Simulation summary

With r2SCAN-L, we obtain for Ni at the Si position (Ni_Si) in Hf5Si3 in #193 (sublattice concentration 1/12) (remark: doubtful: it includes the strain energy of another functional's geometry) a ΔE_sub of 1.29 eV. With HSE, we obtain for IrYZn in #63 an average DOS within approximately ±0.4 eV of the Fermi level of 0.383 states/eV per atom. Calculations on Fe at the Pt position (Fe_Pt) in BaInPtZn in #160 (sublattice concentration 1/8) with r²SCAN yield an average DOS within approximately ±0.4 eV of the Fermi level of 0.532 states/eV per atom, a spin polarisation in the vicinity of the Fermi level of -7.45 %, a M_tot per cell of 2.63 μ_B and a maximum local spin moment of 2.887 μ_B. With r²SCAN, we obtain for Ca2Cu9Sc in #12 a heat of formation of -0.10 eV/atom.